Calculated properties

HfTe2, sheet by PBE -> average DOS within approximately ±0.2 eV of the Fermi level 0.241 states/eV per atom, average two-dimensional elastic modulus E2D 43.00 N/m
BaGa2B2 in I4/mmm by RPBE -> average DOS within approximately ±0.2 eV of the Fermi level 0.447 states/eV per atom
RhFe4 in R-3m, #166 by PBEsol (remark: doubtful) -> average DOS within approximately ±0.2 eV of the Fermi level 1.219 states/eV per atom, spin polarisation of the electronic states near the Fermi level -11.01 %
Fe2Pt3Ni3 in P4mm, #99, +1% biaxial strain in the (001) plane by PBEsol -> average DOS within approximately ±0.2 eV of the Fermi level 0.948 states/eV per atom, spin polarisation of the electronic states near the Fermi level -53.54 %, largest on-site spin moment 3.039 μ_B, ΔE vs. the undeformed cell 2.005 meV/atom, average in-plane normal stress (+ tensile, − compressive) 2.661 GPa
Ni5Ge2Al3 in P4/mmm, #123 by r2SCAN -> average DOS within approximately ±0.2 eV of the Fermi level 0.395 states/eV per atom
VCo2Ge in Fm-3m, #225, on the lattice of VCo2Si by LDA -> average DOS within approximately ±0.2 eV of the Fermi level 1.331 states/eV per atom, average Fermi velocity 1.630 10⁵ m/s, spin polarisation of the electronic states near the Fermi level -12.44 %, largest on-site spin moment 0.765 μ_B
TiMoC in I-4m2, #119, -1% biaxial strain in the (001) plane by PBE -> average DOS within approximately ±0.2 eV of the Fermi level 0.611 states/eV per atom, ΔE vs. the undeformed cell 3.814 meV/atom, average in-plane normal stress (+ tensile, − compressive) -4.592 GPa
CaGa4 in I4/mmm, on the lattice of NaGa4 by LDA (VWN) -> average DOS within approximately ±0.2 eV of the Fermi level 0.330 states/eV per atom